Computed values

Compound	Space group	Theory	ρ × λ (worst axis) [×10⁻¹⁶ Ω m²]
LaIrAl2	R-3m	DFT-r2SCAN	25.1
Sr2CaAg6	P6/mmm	DFT-r2SCAN	23.4